First-principles data

r2SCAN predicts that an O atom (bonded to 1 In, 1 Ga and 2 Zn; 3.64 Å from the defect) at interstitial H (charge -1; as a hydroxyl; nearest metals Ga at 2.4 Å, In at 2.6 Å, In at 2.6 Å, Zn at 3.0 Å and Ga at 3.2 Å) in amorphous InGaZnO4 (cooled at 270 K/ps) (remark: such values missed their lab check; a learned potential made the glass; it may ionize in a larger cell; metals trap two of the electrons, and in HSE06 such forms are almost never as stable as charge +1; includes a lasting rearrangement of the glass) has a quadrupole coupling C_Q of ¹⁷O of 3.61 MHz and a field-gradient asymmetry η of 0.61.